Computed values

With DFT (PBEsol), we obtain for LiAlC in F-43m a low-frequency dielectric constant of 12.6.
Calculations on LiZrMg<sub>2</sub> in P4/mmm, No. 123 with DFT (PBEsol) yield an elastic tensor component C<sub>13</sub> of 26.48 GPa, an elastic tensor component C<sub>33</sub> of 45.20 GPa, an elastic tensor component C<sub>44</sub> of 40.62 GPa, a Drude plasma energy ħω_p averaged over directions of 4.539 eV, an unscreened plasma energy in the basal plane of 5.065 eV and a ħω_p,c of 3.240 eV.
With DFT (PBEsol), we obtain for Pb<sub>9</sub>Sn<sub>2</sub>Si in P3m1, No. 156 a mass per unit volume of 7.716 g cm⁻³, a nearest-neighbor distance averaged over all atoms of 2.881 Å, a unit cell dimension a of 4.769 Å, a unit-cell edge length c of 23.28 Å and an average distance from the Pb site to its 4 nearest neighbors of 2.936 Å.
With MN12-L, we obtain for Al<sub>2</sub>NP in Pmc2<sub>1</sub>, No. 26 ((010) biaxial strain, ε = -3%) a theoretical VBM–CBM gap of 1.13 eV.
Calculations on Pd3S2 in R32 with DFT (PBEsol) yield an E<sub>f</sub> of -0.30 eV per atom.
With DFT (PBEsol), we obtain for RhAu3 in Pm-3m an E<sub>f</sub> of 0.16 eV per atom.
With DFT (PBEsol), we obtain for Pb<sub>3</sub>TeO<sub>4</sub>I<sub>2</sub> in Amm2, No. 38 a lowest q = 0 optical phonon frequency ν<sub>opt</sub> (minus sign if imaginary) of 51.88 1/cm, an average electronic part of the relative permittivity of 7.179 and a long-wavelength index of refraction (isotropic average) of 2.679.
Calculations on Au<sub>4</sub>NaCs<sub>3</sub> in Pm-3m, No. 221 with hybrid DFT (HSE06) yield an E<sub>f</sub> of -0.14 eV per atom.
Calculations on L12 AgPt<sub>3</sub> (uniaxially strained by -1.6% along [001]) with DFT (r2SCAN) (remark: without LO-TO splitting) yield a maximum zone-center phonon frequency (no LO-TO splitting) of 201 1/cm.
With hybrid DFT (HSE06), we obtain for Ti2PdAu3 in P4mm a volume of 16.3 Å3/atom.
Calculations on BiZnCsF<sub>6</sub> in P312, No. 149 (-1.5% (10-10) biaxial strain, out-of-plane dimension fixed) with DFT (PBEsol) yield a theoretical VBM–CBM gap of 4.51 eV.
With PET-OMat-S (machine-learned potential), we obtain for MgGe2HgTe4 in P2/m a compression modulus of 44 GPa.
With DFT (LDA), we obtain for ReMo3Se8 in P-6m2, hexagonal (remark: doubtful: it includes the strain energy of another functional's geometry) an E<sub>f</sub> of -0.57 eV per atom.
Calculations on Ga<sub>2</sub>Pd<sub>3</sub>Ba in P6/mmm, No. 191 with MACE-MPA-0 (machine-learned potential) (remark: without LO-TO splitting) yield a maximum zone-center phonon frequency (no LO-TO splitting) of 171 1/cm.
Calculations on Cu<sub>4</sub>Lu<sub>4</sub>O<sub>4</sub>SSe<sub>3</sub> in P4mm, No. 99 with PET-OMAD-S (machine-learned potential) (remark: doubtful: it relaxed to a cell whose proportions differ from the given one's by over 8%) yield a modulus of rigidity (Hill average) of 26.92 GPa, a Hill Young's modulus E<sub>H</sub> of 72.98 GPa, an elastic tensor component C<sub>11</sub> of 142.3 GPa, an elastic tensor component C<sub>12</sub> of 58.67 GPa, an elastic tensor component C<sub>13</sub> of 60.75 GPa and an elastic tensor component C<sub>33</sub> of 115.7 GPa.
Calculations on ZnBaOSe in P6<sub>3</sub>mc, No. 186 with DFT (r2SCAN) yield an E<sub>f</sub> of -1.97 eV per atom.